crystal	theory	remark	thermochemical threshold at 0 K [eV]
gas-phase electron-impact dissociative ionization WFCl5 + e⁻ → Cl⁺ + WFCl4 + 2e⁻	CCSD(T)//ωB97X-D3(BJ)	not checked against measurements; some of this molecule's thresholds have a large triples correction	15.08
gas-phase dissociative ionization e⁻ + V(OMe)3 → V(OMe)2⁺ + OCH3 + 2 e⁻	CCSD(T)//ωB97X-D3(BJ)	not checked against measurements	10.67
gas-phase dissociative electron attachment e⁻ + Hf(iPr)(NMe2)3 → Hf(NMe2)3⁻ + iPr	ωB97M-V//ωB97X-D3(BJ)	not checked against measurements	3.00
gas-phase dissociative ionization e⁻ + P(NMe2)3 → P(NMe2)2⁺ + NMe2 + 2 e⁻	CCSD(T)//ωB97X-D3(BJ)	not checked against measurements	8.44